First-principles data

W3In [P4/mmm]
functional: HISS
volume: 17 Å3/atom

Ni₂RuCdC [P4/mmm], +1.5% uniaxial strain along [100]
functional: MACE-MPA-0 (machine-learned potential)
volume: 12 Å3/atom

ZrW3SSe7 [Cm]
functional: r²SCAN+rVV10
volume: 22 Å3/atom

Al₃CoTi₄ [Cm]
functional: PBEsol
volume: 15 Å3/atom

Bi₂Ag₆SC₄O₁₆ [Fd3̄]
functional: MACE-MPA-0 (machine-learned potential)
volume: 15 Å3/atom

Sr₄PBiO [I4mm]
functional: LDA
volume: 28 Å3/atom

Mo₂WSe₂Te₄ [P3m1]
functional: rev-vdW-DF2
volume: 24 Å3/atom

Rb2MgH4 [I4/mmm]
functional: BEEF-vdW
volume: 18 Å3/atom